HSE06 gives a (110) slab of TaCu5 (space group P4/mmm, #123) (film 7.7 angstroms in thickness) a work function φ of 4.39 eV.
HSE12s predicts that a (0001)-oriented film of Sc3Zr (thickness ~8 Å, Hf replacing the outermost Sc atoms) has a work function φ of 4.38 eV.
HISS predicts that a (010) slab of Pt4Pd3 (space group Immm, #71) (film 7.8 angstroms in thickness) has a work function φ of 5.55 eV.
r²SCAN predicts that the (001) surface of NbVMo3 (space group Cmcm) (8.8 Å film) has a work function φ of 4.49 eV.
HISS gives a (001)-oriented film of Fe4Al3 (approximately 10 Å thick, {100} in cubic notation, with gallium replacing the outermost aluminum) (remark: doubtful) a work function φ of 3.85 eV.
TASK predicts that a (101) slab of rutile WO2 (film 9.4 angstroms in thickness) has a work function φ of 3.24 eV. In the lab, WO2 (P21/c) shows a work function of 4.95 eV.
PBEsol predicts that a (11-20) slab of Sc2SiS (space group R-3m, #166) (film 9.2 angstroms in thickness) has a work function φ of 3.93 eV.
optB88-vdW predicts that a nanosheet of CuNb2Se6 (space group C2/m, #12) (thickness 1 layer) has a work function φ of 5.20 eV.
LDA predicts that a sheet of Ag2BrCl3 (space group Pm) (3 layers) (remark: doubtful) has a work function φ of 6.96 eV.
r²SCAN predicts that a (100) slab of NbWB (space group Cmcm, #63) (film 4.9 angstroms in thickness) has a work function φ of 4.07 eV.
PBEsol predicts that a (110) slab of TiPdNiSn (space group F-43m, #216) (film 4.4 angstroms in thickness) has a work function φ of 4.48 eV.
MS1 predicts that a (100) slab of Sc2CuGa2 (space group P4/mbm, #127) (film 12.9 angstroms in thickness) has a work function φ of 3.36 eV.
PBEsol predicts that a (10-10) slab of stage-1 LiC6 (film 3.7 angstroms in thickness) has a work function φ of 6.22 eV.
HSE12 gives the (100) surface of Pd8InAl2 (space group C2/m) (19.3 Å film) a work function φ of 4.42 eV.
r2SCAN+rVV10 predicts that the (11-20) surface of Be6NiZn (space group R-3m) (5.5 Å film) has a work function φ of 5.08 eV.
r²SCAN gives a (110) slab of Hf6N5 (space group C2/m, #12) (film 9.1 angstroms in thickness) a work function φ of 3.60 eV.
PBEsol gives a (10-10) slab of La3Au2Ag3 (space group P-62m, #189) (film 12.9 angstroms in thickness) a work function φ of 3.10 eV.
SOGGA gives a (11-20) slab of La2RhAs2 (space group P6_3/mmc, #194) (film 8.5 angstroms in thickness) a work function φ of 3.56 eV.
SCAN+rVV10 predicts that a sheet of Ni2AsSe2 (space group P63/mmc) (4 layers) has a work function φ of 5.35 eV.
PBEsol predicts that a (100) slab of CaZnGa3 (space group I-4m2, #119) (film 6.2 angstroms in thickness) has a work function φ of 4.01 eV.
HSE06 gives a (110) slab of MgLa2Al (space group Fm-3m, #225) (film 8.1 angstroms in thickness) a work function φ of 3.33 eV.
LDA predicts that a (001) slab of LaGa3 (space group C2/m, #12) (film 20.8 angstroms in thickness) has a work function φ of 4.08 eV.
rMS-RPBEl predicts that a (110) slab of CuZn8 (space group I4/mmm, #139) (film 11.4 angstroms in thickness) has a work function φ of 4.28 eV.
r²SCAN predicts that the (010) surface of CoIn2 (space group Fddd) (9.4 Å film) (remark: doubtful) has a work function φ of 4.02 eV.
LDA predicts that the (110) surface of Y2SbTe (space group P4/mmm) (18.3 Å film) (remark: doubtful) has a work function φ of 3.60 eV.
HSE06 predicts that a (100) slab of ZrTiAg (space group P4/nmm, #129) (film 10.4 angstroms in thickness) has a work function φ of 3.45 eV.
BEEF-vdW gives the (100) surface of Ni7As2Te (space group I4/mmm) (7.6 Å film) a work function φ of 4.88 eV.
rev-vdW-DF2 gives a (10-10) slab of Sc6AgTe2 (space group P-62m, #189) (film 6.7 angstroms in thickness) a work function φ of 3.42 eV.
PBEsol predicts that a (001) slab of LaPt2Ge (space group Pnma, #62) (film 8.8 angstroms in thickness) has a work function φ of 3.36 eV.
LDA gives the (10-11) surface of Pd2AuBi4 (space group R-3m) (7.8 Å film) a work function φ of 4.26 eV.
HSE06 gives Al incorporated on the As sublattice in a sheet of SnAsTe3 (1 out of 7) a work function φ of 5.03 eV.
r2SCAN+SOC gives the (100) surface of Zr2Sb (space group I4/mmm) (4.1 Å film) a work function φ of 3.62 eV.